Calculated properties

| Crystal | Symmetry | System | Method | Remark | Result |
|---|---|---|---|---|---|
| Cs2CuRhF6 | Fm-3m | - | DFT-PBEsol | - | ΔHf -2.0 eV atom⁻¹ |
| Zr2CoNiSi2 | C2/m, monoclinic | - | DFT-HSE06 | - | mean atomic volume 15 Å^3/atom |
| TaCo7 | Fm-3m, cubic | - | DFT-PBEsol | - | mean atomic volume 11 Å^3/atom |
| TlNa2AgO2 | I4/mmm, tetragonal | - | MACE-MPA-0 (machine-learned potential) | without LO-TO splitting | highest Γ-point phonon frequency 431 cm^-1 |
| RuZn4Cd2 | I4/mmm, tetragonal | - | PBEsol+DMFT | - | theoretical E_gap 0.0 eV |
| Ca2WInO6 | Fm-3m, cubic | at 8 GPa | TM | doubtful: the average over energy may be far from the value at the Fermi level itself, and can even change the other way | mean density of states in a window of roughly ±0.2 eV centred on EF 0.703 states/eV per atom |
| FeCo2InN | P4/mmm, tetragonal | - | PET-OMat-S (machine-learned potential) | without LO-TO splitting | highest Γ-point phonon frequency 524 cm^-1 |
| HgZnSe2 | P1, triclinic | Cm order with 58% unlike pairs | DFT-PBEsol | - | mean atomic volume 25 Å^3/atom |